DFT results

## hafnium dioxide (HfO2) (space group No. 29), strontium–tantalum defect pair (Sr_Hf–Ta_Hf), charge 0, spin 1/2, about C1 symmetry, nucleus: Hf with 7 O at 2.03 to 2.27 Å, 4.0 Å from the atom with the most spin
PBEsol on HSE06 geometries results
remark: this charge is never the stable one; the electron may be partly the host's own
net spin within the atom's Voronoi cell: 0.009 electrons